Computed values

- VSbO5 (space group P212121): r2SCAN+U+rVV10 bulk modulus 49 GPa
- monoclinic PtTa2O7 (space group C2/c): DFT-r2SCAN bulk modulus 159 GPa